- S2BrCl (P1): r2SCAN+rVV10 average Bader volume of S 24.0 Å³, average Bader volume of Br 36.6 Å³, average Bader volume of Cl 32.1 Å³
- C7H5NO5Sr (P-1): r2SCAN+rVV10 shear modulus of elasticity 15.6 GPa, Young's modulus (Y) 41.2 GPa, ν 0.32, crystallographic density Dx 2.39 g/cm3, bulk modulus under hydrostatic loading 33.5 GPa, A^U 3.9
- Zr2O(AsO4)2 (C2/m): DFT-HSE06 calculated energy band gap 6.36 eV
- NaNiP3O9 (R3): r2SCAN+U m*_DOS (electrons) 16 m₀, 300 K effective density of conduction-band states NC 1.6e+21 cm^-3, energy difference from the first conduction band to the next with the same spin 0.00 eV, absolute energy difference between the majority- and minority-spin conduction band edges 0.60 eV, mh* 18 m₀, density of states effective mass of holes 19 m₀
- Rb2NpF8 (I4/mmm): DFT-r2SCAN shear modulus of elasticity 5.1 GPa, Young's modulus (Y) 14.1 GPa, ν 0.37, crystallographic density Dx 3.85 g/cm3, bulk modulus under hydrostatic loading 16.6 GPa, A^U 0.83
- Sr2Au7Ge (P-4m2): DFT-r2SCAN formation energy -0.46 eV atom⁻¹
- Na2BaMn(PO4)2 (P-3m1): r2SCAN+U shifted to the HSE06 gap refractive index in the long-wavelength limit 1.66, electronic contribution to the dielectric constant 2.76, real refractive index (589 nm) 1.68, zero-frequency electronic birefringence Δn(0) 0.022, birefringence at a wavelength of 589 nm 0.022, Abbe number (νd) 65
- YPu4O10 (yttrium plutonium oxide) (I4/m): r2SCAN+U average volume per atom 12.9 A^3/atom
- BaLaTe2 (barium lanthanum telluride) (P63/mmc): r2SCAN+rVV10 minimum lanthanum–tellurium bond distance d_min 3.25 Å, minimum barium–tellurium bond distance d_min 3.46 Å
- Ba2Zn3Ga4Al (P-4m2): DFT-r2SCAN 450 nm reflectance 56 %, 550 nm reflectance 53 %, 633 nm reflectance 53 %, 650 nm reflectance 53 %
- NbAuGaAl (Pmmm): DFT-r2SCAN real part of the dielectric function at 633 nm 9.8, absorptive part ε2 of the complex permittivity for 633 nm light 17
- MoFe4Ru intermetallic (F-43m): DFT-r2SCAN real part of the dielectric function at 633 nm -3.6, absorptive part ε2 of the complex permittivity for 633 nm light 37
- PdCu5 intermetallic (C2/m): DFT-r2SCAN formation energy -0.06 eV atom⁻¹
- marcasite-type platinum dibismuthide: r2SCAN+rVV10 electric field gradient Vzz at Bi 13.0 ×10²¹ V/m², quadrupole asymmetry parameter for bismuth 0.51, size of the Bi NMR quadrupolar coupling CQ 132 MHz, highest nuclear quadrupole resonance frequency of bismuth 21.6 MHz
- Rb2Np2ZrS6 (rubidium neptunium zirconium sulfide) (C2/m): r2SCAN+rVV10 shifted to the HSE06 gap RI at 589 nm (along b) 2.48, refractive index at 589 nm for light polarized along a 2.83, refractive index n for 589 nm light polarised normal to (001) 2.24
- Pd5Cu intermetallic (C2/m): DFT-r2SCAN mean Bader effective charge QB of Pd -0.06 e, mean Bader effective charge QB of Cu 0.30 e
- Ba3Pt4In2Ga2 intermetallic (P-3m1): DFT-r2SCAN size of the Ga NMR quadrupolar coupling CQ 54.1 MHz, highest nuclear quadrupole resonance frequency of gallium 27.1 MHz
- InTaSe4 (C2/m): r2SCAN+rVV10 450 nm reflectance 31 %, 550 nm reflectance 44 %, 633 nm reflectance 43 %, 650 nm reflectance 43 %
- C8H5N4NaO4 (P-1): r2SCAN+rVV10 shifted to the HSE06 gap refractive index in the long-wavelength limit 1.85, electronic contribution to the dielectric constant 3.44, real refractive index (589 nm) 2.12, zero-frequency electronic birefringence Δn(0) 0.643, birefringence at a wavelength of 589 nm 1.124, direct absorption onset at α = 1 μm⁻¹ 2.45 eV
- PdAu2Sb6 (palladium gold antimonide) (P-31m): r2SCAN+rVV10 plasma energy ħω_p 4.62 eV, root mean square (RMS) electron velocity on the Fermi surface 7.57 ×10⁵ m/s, ρ0λ product 18.6 ×10⁻¹⁶ Ω m², plasma frequency along the direction where it is lowest 4.41 eV, maximum plasma frequency 4.72 eV, resistivity scaling figure of merit ρλ for the best axis 17.7 ×10⁻¹⁶ Ω m²
- Ti2RhPdGa2 intermetallic (P-6m2): DFT-r2SCAN bulk modulus B0 165 GPa
- Sr8Au2Sn (C2/m): DFT-r2SCAN DOS at EF with SOC 0.49 per eV per atom
- Sr3Cu2In4 (C2/m): DFT-r2SCAN L* value 82, CIE a* -1, b* 15, colour coordinate C* (CIELAB) 15
- HfMoAl intermetallic (Imma): DFT-r2SCAN elastic modulus c44 104 GPa, elastic modulus c55 90.6 GPa, elastic modulus c66 75.9 GPa